rev-vdW-DF2 gives an ordered monolayer of the carboxylic acid C12H24O3 (R-COOH → RCOO* + H*, R = 11-hydroxyundecyl, H* on a surface anion) on unmodified ZrO2(-111) in the monoclinic phase (remark: not checked against measurements; a small difference, which magnifies errors) a differential reaction energy per molecule from 2.25 to 4.51 molecules/nm² (negative = favorable) of -2.6 eV. r²SCAN+rVV10//rev-vdW-DF2 predicts that N2 adsorbed on Ir(111) with a precoverage of 2.9 PF3 nm⁻² (surface cell area 1.03 nm²) (remark: the same calculation in rev-vdW-DF2 missed its lab check on clean surfaces) has an adsorption energy ΔE_ads (exothermic negative) of -0.75 eV and a ΔΔE_ads vs. clean surface (positive = weaker binding) of 0.02 eV. PBEsol on HSE06 geometries gives an O vacancy (charge +2; 1.6 Å into the amorphous HfO2 from the SiO2/HfO2 interface nearest the channel's upper face; nearest its centre are O at 1.1 Å, O at 1.5 Å and Hf at 2.0 Å) in a stack of HfO2 on Si(001) with an interfacial SiO2 layer (remark: atoms' shifts narrowly missed their lab check; one small model of the interface; includes a wider rearrangement of the stack; atoms move off their sites; the defect has rebonded away from its first site) a change in O 1s binding energy on introducing the defect (initial-state model, 2-atom average at 2.9 Å from the defect centre) of 0.39 eV, an initial-state contribution to the defect-induced Si 2p binding-energy shift of an atom 2.9 Å from the defect's center of 0.39 eV, an initial-state contribution to the defect-induced O 1s binding-energy shift of an atom 3.0 Å from the defect's center of -0.16 eV, an initial-state O 1s core-electron binding energy shift (ΔCEBE) induced by the defect on one atom lying 3.1 Å from its centre, the lower in value of 2 classes at that radius of 0.20 eV, a defect-induced O 1s BE shift without final-state effects (one atom 3.1 Å from the defect center, higher signed value of the 2 site types there) of 0.31 eV and an initial-state O 1s core-electron binding energy shift (ΔCEBE) induced by the defect on one atom lying 3.4 Å from its centre, the 3rd of 3 classes at that radius from highest to lowest value of -0.05 eV. HSE06 predicts that the V_O–N_O pair in alpha-Al2O3 [R-3c] (spin magnetic moments of 0 and 1 μB in charge states +3 and +2, respectively, metastable in charge state +2) (remark: it has rearranged away from the named sites; a lower electronic state was found; such values missed their lab check) has a Franck–Condon relaxation energy in charge state +3 after a vertical transition from charge state +2 of 2.69 eV and a Franck–Condon relaxation energy in charge state +2 after a vertical transition from charge state +3 of 4.58 eV. DD-RSH-CAM predicts that Er_Nb in ferroelectric LiNbO3 [R3c] (remark: this charge state isn't settled) has a minimum Er–O interatomic distance in charge state 0 of 2.15 Å, an off-center displacement of Er (charge state 0) of 0.11 Å, a minimum Er–O interatomic distance in charge state -2 of 2.15 Å and an off-center displacement of Er (charge state -2) of 0.05 Å. r2SCAN gives a Zn atom (neighbours O at 2.02, 2.03, 2.04, 2.07 and 2.16 Å; nearest metal Ga at 2.92 Å) in amorphous Ga-Zn oxide (Ga:Zn = 5:1) (defect-free, quenched sample 7) (remark: not checked against measurements; a learned potential made the glass) an initial-state contribution to the Zn 1s binding energy shift from the average over Zn atoms in the defect-free film of -0.07 eV. HSE06 predicts that In on Hf's site next to Si on Hf's site in monoclinic HfO2 [P21/c] (in its lowest form at each charge) (remark: not checked against measurements) has a relaxation volume ΔV_rel of the -1 charge state, Fermi energy at the valence band edge of 3.2 Å³, a trace of the relaxation volume tensor for q = -1, E_F at the CBM of 3.1 Å³, a change in formation energy per unit tensile biaxial strain in the (001) plane for charge state -1 with the Fermi level at the valence band maximum of 7 meV/% and a dE^f/dε under [100] uniaxial tension, charge state -1, E_F = E_V of -100 meV/%. rev-vdW-DF2 predicts that the band of the symmetric C-H stretch of CH3 bonded to Si (3 modes per cell) at the reacting site after the step O-H* + SiMe3(NMe2) → O-SiMe3* + HNMe2 on AlN(10-10), with one OH on each top Al and one H on each top N (0.9 nm² cell) (remark: the product may have lower forms) has a harmonic freq. (intensity-weighted avg.) of 2925 cm⁻¹. harmonic transition-state theory on optB88-vdW//rev-vdW-DF2 predicts that the surface reaction Ru(CH2CHCHCH2)(CO)3_ads → Ru(CH2CHCHCH)(CO)3_ads + H_ads on Ru(0001) with 1.9 × 10¹⁴ cm⁻² of preadsorbed CH2CHCHCH2 (surface cell area 1.59 nm²) (remark: the same calculation in rev-vdW-DF2 missed its lab check on clean surfaces' barriers; may be too fast, as any rise to the separated fragments isn't counted) has a log10 γ (reaction probability per gas-phase collision with the surface, no blocking by the layer, 300 °C) of 0.0. r2SCAN gives an O atom (neighbours In at 2.08 Å (which has 6 O), In at 2.09 Å (5 O), In at 2.17 Å (5 O); 2.35 Å from the defect) at interstitial H (charge -1; as H on metal; nearest metals Zn at 1.7 Å, In at 1.9 Å, In at 2.3 Å, In at 3.1 Å and In at 3.4 Å) in amorphous oxide of In and Zn in the atomic ratio 5:1 (remark: such values missed their lab check; a learned potential made the glass; usually not the lowest form at this charge; the sign means little, as η is near 1) a ¹⁷O quadrupolar coupling constant C_Q of -2.67 MHz and a η (EFG) of 0.95. HSE06 on r²SCAN+rVV10 geometries gives layered hexagonal (held flat) Zn0.67Mg0.33O with Ge on 4.17% of the cation sites and compensating vacancies on 4.17% of the cation sites (stress-free, one quasi-random Zn28Mg16Ge2O48 cell) (remark: not checked against measurements) an E − E_wz of 35.2 meV per formula unit. DD-r²SCAN gives the S_Si–Bi_Si pair in Si (lowest formation energy configuration for each q) a relaxation volume in charge state 0 of 12.6 Å³, a strain derivative of the formation energy in charge state 0 under tensile biaxial strain in the (001) plane of -99 meV/%, a strain derivative of the defect formation energy for uniaxial stress along [110] (tensile strain positive), charge state 0, minimum over defect orientations of -78 meV/% and a strain sensitivity of the defect formation energy under [110] uniaxial tensile stress, signed maximum over orientations (q = 0) of -14 meV/%. r2SCAN predicts that an In atom (bonded to 4 O; to 5 O without the defect; 2.49 Å from the defect) at an O vacancy holding one H (charge +1; as H on metal; the missing O was bonded to 3 In and 1 Ga; nearest metals Ga at 1.8 Å, In at 2.2 Å, In at 2.5 Å, In at 2.8 Å and In at 3.6 Å) in amorphous In-Ga-Zn oxide (In:Ga:Zn = 10:1:1) (remark: such values missed their lab check, which had only other elements; a learned potential made the glass; the structure isn't a minimum in HSE06) has a nuclear quadrupole interaction constant C_Q(¹¹⁵In) of 246 MHz and a η (EFG) of 0.43. LDA + Kubo-Greenwood on PBEsol geometries gives disorder due to antisite defects in Al2Ti [Cmmm] (long-range order 0.74, with 1 for full order and 0 for random, initialized ferromagnetically, frozen ions, averaged over directions, 1/ρ = 1/ρ↑ + 1/ρ↓) (remark: not checked against measurements; spin mixing could raise it; relaxed without spin) a residual (zero-temperature) resistivity of 145 μΩ-cm. ωB97M-V/SMD//B3LYP-D4 with 12 explicit outer waters plus a DLPNO-CCSD(T) correction found without them predicts that NH2OH binding to [Rh(H2O)6]³⁺ in water (giving [Rh(NH2OH)(H2O)5]³⁺ + H2O) (ligand, in any protonation state: hydroxylamine) (remark: the same calculation in ωB97M-V/SMD missed its lab check; the method's mean absolute error on like measurements is 2.3 log units) has a log K for binding at 25 °C of 10.0. HSE06 gives Zr on La's site next to interstitial H in hexagonal La2O3 [P-3m1] (charge +1, spin 1/2, about C1 symmetry, nucleus: La with 7 O at 2.35 to 2.73 Å, 3.44 Å from the atom with the most spin) (remark: this charge is never the stable one) a N↑ − N↓ in the atom's Voronoi cell of 0.011 electrons, an integrated s spin density inside the atomic PAW sphere of 0.001 electrons, a l = 1 component of the spin population in the atom's PAW sphere of 0.002 electrons, a N_d↑ − N_d↓ in the atom's PAW sphere of 0.005 electrons and an atomic f spin population ρ_f (PAW sphere) of 0.002 electrons. r²SCAN on r²SCAN+rVV10 geometries gives the reaction Ge-O + CH3OH → Ge-OCH3 + H-O of one molecule with one Ge-O bond in amorphous GeO2 network (for cleavage of one 1.77 Å bond selected for a low transition-state energy, where the attacked Ge has 4 O neighbors and the departing O has 2 Ge neighbors, with an Ge–O–Ge angle of 124°) (remark: barely checked against measurements; a learned potential made the glass; other bonds change too; probably about 0.2 eV too low, to judge by coupled cluster on molecules; includes the molecule's move from another atom, where it may react more easily) an energy barrier relative to the most stable pre-reaction complex at the bond of 0.80 eV. binary-encounter-Bethe (BEB) theory on G0W0 levels//ωB97X-D3(BJ) gives gaseous Ga(allyl)3 (name: tris(allyl)gallium) (remark: not checked against measurements) an electron-impact total ionization cross section (TICS) at 10 eV of 0.657 Å², an electron-impact total ionization cross section (TICS) at 12 eV of 1.89 Å², an electron-impact total ionization cross section (TICS) at 15 eV of 4.88 Å², an electron-impact total ionization cross section (TICS) at 20 eV of 11.0 Å², an electron-impact total ionization cross section (TICS) at 30 eV of 19.8 Å² and an electron-impact total ionization cross section (TICS) at 50 eV of 26.5 Å². HSE06 (relaxed in HSE06) predicts that a-Sn-Zn-O (Sn:Zn = 1:1) containing an H_i defect (155-atom model no. 3, E_F = E_CBM, chemical potential from ½H2) (remark: a learned potential made the glass; the activation energy is too high, to judge by measurements on In-Ga-Zn oxides) has an E_form,min + E_mig (long-range), charge +1 of 0.06 eV. r²SCAN+rVV10 predicts that an O dangling bond (backed by one Al) with added H near the interface of amorphous Al2O3 on monolayer MoS2 (in the amorphous Al2O3, 0.3 Å away from interface 2) (remark: one site in one model; includes a wider rearrangement of the stack; the carrier is trapped on other atoms nearby; a lower structure may be missing; a form with H as a separate proton is probably lower; not checked against measurements) has a H binding energy at fixed charge state q = 0 (free-atom reference, positive = bound) of 4.87 eV. rev-vdW-DF2//r²SCAN+rVV10 gives the reaction HF(g) → HF(surface, split or whole) on (10-10) surface of GaN, capped with one NH2 per top-layer Ga and one H per top-layer N, after uptake of 1.0 HF per nm² (0.99 nm² surface cell) (remark: not checked against measurements) a mean energy of reaction for building up this coverage from zero of -1.27 eV. DD-RSH-CAM gives W on Sn's site in Zn2SnO4 [P4122] (remark: a further charge may be stable) a maximum stable charge state, q_max of 2 e and a lowest stable charge state of 0.00 e. r2SCAN predicts that an O atom (bonded to 1 In and 2 Ga; 3.71 Å from the defect) at an O vacancy (charge +2; the missing O was bonded to 1 In and 2 Ga; nearest metals In at 2.0 Å, Ga at 2.3 Å, Ga at 2.5 Å, Ga at 3.5 Å and Ga at 3.7 Å) in amorphous In-Ga-Zn oxide (In:Ga:Zn = 2:3:1) (remark: not checked against measurements; a learned potential made the glass; includes a lasting rearrangement of the glass; without the cell's charged background, about 0.2 eV higher per unit of positive charge; with the core hole its sign may differ) has an initial-state contribution to the O 1s binding energy shift from the average over O atoms in the defect-free film of -0.40 eV and an initial-state O 1s core-level binding energy shift relative to the same atom in the defect-free structure of -0.17 eV. LAK on r²SCAN geometries gives an O atom (bonded to 1 In and 3 Zn; 2.89 Å from the defect) at an O vacancy (charge +2; the missing O was bonded to 1 In and 3 Zn; nearest metals Zn at 2.3 Å, In at 2.4 Å, Zn at 2.8 Å, Zn at 2.9 Å and Zn at 3.0 Å) in amorphous oxide of In and Zn in the atomic ratio 1:2 (remark: such values missed their lab check; a learned potential made the glass) a ¹⁷O quadrupolar coupling constant C_Q of 0.78 MHz.